{"compound": "homogeneous gas reaction HfF₄ + SiCl₂ → Hf(SiCl₂F)F₃ (bond insertion)", "method": "ωB97X-D3(BJ)", "Hirshfeld charge on the Hf in the product [e]": 0.81, "Hirshfeld charge on the Si in the product [e]": 0.28}